Calculated properties

## Al₃BP₂As₂ [Pmm2]
DFT-LDA results
formation energy per atom: -0.29 eV/atom

## Sr₃STe₂ [I4/mmm]
PET-OMat-S (machine-learned potential) results
formation energy per atom: -1.83 eV/atom

## VWO₂ [R3̄m]
HSE06 hybrid DFT results
formation energy per atom: -1.37 eV/atom

## PtNi₂Al [I4̄m2]
DFT (PBEsol) results
formation energy per atom: -0.54 eV/atom

## TiZrPbSe₆ [R3]
HSE06 hybrid DFT results
remark: doubtful: it includes the strain energy of another functional's geometry
formation energy per atom: -0.87 eV/atom

## In2Ga2AsP3 [C2]
DFT (PBEsol) results
formation energy per atom: -0.29 eV/atom

## Hf₄RhGa [P4/mmm]
TPSS results
formation energy per atom: -0.50 eV/atom

## Zr₃Ta₃SiAs₂ [P6̄2m]
HSE06 hybrid DFT results
remark: doubtful: it includes the strain energy of another functional's geometry
formation energy per atom: -0.82 eV/atom

## beryllium selenide (BeSe) [P4₂/mnm]
DFT (PBEsol) results
formation energy per atom: -0.74 eV/atom

## RbKNa₂MgZn₃P₄ [Cm]
PET-OMAD-S (machine-learned potential) results
formation energy per atom: -0.45 eV/atom

## Pd₅Sn [C2]
AM05 results
formation energy per atom: -0.36 eV/atom

## Y₃RuZn₂ [P4/mmm]
vdW-DF-cx results
formation energy per atom: -0.38 eV/atom